DFT results

With r2SCAN + T-matrix and Boltzmann transport, we obtain for a Ca substitutional on C (Ca_C) in 4H-SiC (4H polytype, hexagonal (h) C site, charge -1, 1 unpaired electron, Ca relaxed off the site, no free-carrier scattering, 1e20 defects/cm³, averaged over directions) (remark: this method missed its lab check on dopants that give free carriers; the defect's scattering is probably a little low; leaves out scattering by the defect's spin or reorientation; rough, as an atom is too loosely held to be harmonic; its structure depends on the supercell's size) a reduction of the lattice thermal conductivity at 300 K of 66 % and an added thermal resistivity at 300 K of 4.6 m K/kW.